DFT results

amorphous In-Ga-Zn oxide (In:Ga:Zn = 2:1:1), O atom (bonded to 2 In and 1 Ga; 2.74 Å from the defect) at an O vacancy with one H 3.1 Å away (charge -1; as H on metal; the missing O was bonded to 1 Ga and 2 Zn; the metals nearest to the vacant site are Zn at 1.6 Å, Ga at 1.6 Å, Zn at 2.2 Å, Zn at 2.6 Å and In at 3.3 Å) by DFT-r2SCAN (remark: such values missed their lab check; a learned potential made the glass; the structure isn't a minimum in HSE06; it may ionize in a larger cell; metals trap two of the electrons, and in HSE06 such forms are almost never as stable as charge +1) => C_Q(¹⁷O) 6.17 MHz, electric field gradient asymmetry parameter 0.36
Si dangling bond (backed by two O and one Si) with added S near the interface of SiO2 on Si(001) (model 2), 0.9 Å into the amorphous SiO2 from interface 1 by DFT-r2SCAN (remark: one site in one model; the defect moves or rebonds away from this site; the site was built around H, so may be tight; a lower structure may be missing; the passivant also bonds to other atoms; includes a wider rearrangement of the stack; not checked against measurements) => energy gained on binding a free sulfur atom when the Fermi level lies at silicon mid-gap 3.14 eV, S detachment energy to a free atom (electron chemical potential at the Si conduction band bottom, positive if bound) 3.90 eV